Calculated properties

At the r2SCAN level, an O atom (bonded to 2 Ga and 2 Zn; 3.54 Å from the defect) at an O vacancy holding one H (charge +1; as H on metal; the missing O was bonded to 3 Ga; nearest metals Ga at 1.7 Å, Ga at 1.9 Å, Ga at 2.0 Å, Zn at 3.5 Å and Zn at 3.5 Å) in non-crystalline In–Ga–Zn oxide with [In]:[Ga]:[Zn] = 1:3:2 (remark: such values missed their lab check; a learned potential made the glass; the sign means little, as η is near 1) shows an electric quadrupole coupling constant C_Q of the O-17 nucleus of -3.27 MHz and an electric field gradient asymmetry parameter of 0.93.

According to RPBE on r2SCAN geometries, [001](110) slip in ruthenium aluminide (space group Pm-3m) (remark: not checked against measurements; the true top may lie between two points) has an unstable SFE with both in-plane and out-of-plane relaxation of 914 mJ/m².

At the r2SCAN+rVV10 level, a slab model of the orthorhombic Pca21 HfO2 (011) surface (free-standing, 8 cation layers) (polarization along c, NH substituted for O on both surfaces, 1 per surface per 37 Å² cell) (remark: not checked against measurements; it may have no barrier to the lower form; only metastable) shows a cation-plane spacing d(7–8), numbered inwards from the face at the positive end of the polarisation of 1.535 Å.

According to RPBE on r2SCAN geometries, substitutional Si on the Ta site in amorphous Ta4N (mean value over the sites sampled) (remark: not checked against measurements; a learned potential made the glass) has a substitution energy relative to bulk Si and bulk Ta of 0.10 eV.

At the HSE06 on r2SCAN geometries level, an O atom (bonded to 2 Ga and 1 Zn; 2.68 Å from the defect) at an O vacancy holding two H (charge 0; as two H on metals; the missing O was bonded to 2 In, 1 Ga and 1 Zn; nearest metals In at 2.1 Å, Zn at 2.2 Å, Ga at 2.3 Å, In at 2.6 Å and Zn at 3.0 Å) in amorphous InGaZnO4 (a-InGaZnO4) (remark: such values missed their lab check; a learned potential made the glass) shows an electric quadrupole coupling constant C_Q of the O-17 nucleus of 5.81 MHz.

At the r2SCAN level, a vacancy–H defect pair (Va_Ti–H_i) in anatase titanium dioxide (space group I4_1/amd) (in the q = -3 charge state) (remark: such values missed their lab check) shows a mean initial-state O 1s binding energy shift of 2 atoms at 3.5 Å from the defect centre, relative to the pristine crystal of -0.20 eV and an initial-state ΔBE(O 1s) vs. defect-free crystal (single atom at r = 3.6 Å from defect center) of -0.14 eV.

At the PBEsol level, Cu_1 on clean GaAs(110) (remark: the same calculation in r2SCAN+rVV10 missed its lab check on barriers; the adatom is metastable, as it's lower once it enters or rearranges the surface) shows an Ed (hopping, easiest direction) of 0.078 eV and a hopping barrier in the direction with the second-lowest diffusion barrier of 0.933 eV.

At the r2SCAN level, Zn at the Σ11 (332) symmetric tilt grain boundary about [1-10] in bcc Mo (substitutional at the most open Mo site, one solute per 0.93 nm²) (remark: this method missed its lab check) shows an E_seg relative to a substitutional site in bulk Mo (negative if bound) of -0.19 eV.

According to HSE06 ΔSCF, a Si atom (bonded to 4 C at 1.88 to 1.90 Å; 6.8 Å into the 4H-SiC from the interface) in a stack of N-incorporated SiO2 on 4H-SiC(11-20) (remark: atoms' shifts narrowly missed their lab check; one small model of the interface; the frozen core made Si's shifts 12% too large in test molecules) has a Si 2p binding energy shift relative to the average inside the 4H-SiC of -0.01 eV.

At the CCSD(T)//ωB97X-D3(BJ) level, the gas-phase dissociation AlMe2Ph → AlMePh + CH3 (remark: not checked against measurements) shows a ΔE_diss(0 K) of 3.58 eV.

At the r2SCAN+rVV10 level, the reaction O-H* + SiH2I2 → O-SiHI2* + H2 on amorphous SiO2 with 4.1 OH per nm² (1.45 nm² cell) (remark: this method missed its lab check on barriers; one patch of a glass that a learned potential made; the slab has a lower form) shows an ETS − EIS, with the adsorbed state as initial state (IS) of 1.31 eV and an energy of the transition state with respect to the separated reactants of 0.62 eV.

According to HSE06, an Y-on-Al substitution in corundum (aluminum oxide) (charge +1, spin 1/2, about C1 symmetry, nucleus: Al with 6 O at 1.84 to 1.98 Å, 1.88 Å from the atom with the most spin) has a ²⁷Al quadrupolar coupling constant of -1.78 MHz, an asymmetry parameter η of 0.38, a Voronoi spin population of the atom of -0.007 electrons, an integrated s spin density inside the atomic PAW sphere of -0.002 electrons, an integrated p spin density inside the atomic PAW sphere of -0.004 electrons and an atomic d spin population ρd (PAW sphere) of -0.001 electrons.

According to RPBE, niobium trialuminide (space group I4/mmm) (D022 structure, in tension along [110], other stresses relaxed) has a true stress σ at a tensile strain of 1% of 2.73 GPa, a true stress σ at a tensile strain of 2.5% of 6.38 GPa, a true stress σ at a tensile strain of 5% of 11.4 GPa, a true stress σ at a tensile strain of 7.5% of 15.4 GPa, a true stress σ at a tensile strain of 10% of 18.4 GPa and a true stress σ at a tensile strain of 12.5% of 20.6 GPa.

According to r2SCAN+rVV10, polar orthorhombic (Pca21) HfO2 with La on 6.25% of the cation sites and compensating vacancies on 1.56% of the O sites ((111) film at -3% biaxial strain, one quasi-random Hf30La2O63 cell) (remark: not checked against measurements) has a calculated energy gap (counting any defect levels) of 4.12 eV.

According to DD-RSH-CAM, a Ti interstitial in indium phosphide (remark: a lower state may be missing; less sure for a partly filled d or f shell; a charge may not be stable; this method missed its lab check) has a charge-state transition level (4+/3+) referenced to the VBM of 0.01 eV and a charge-state transition level (4+/3+) under the CBM of 1.44 eV.

At the r2SCAN level, w-GaN:La with La at 8.33% of cation sites ((0001)-oriented film at -2% biaxial strain, single Ga44La4N48 special quasirandom structure) (remark: not checked against measurements) shows a √(C33^D/ρ) of 7.58 km/s.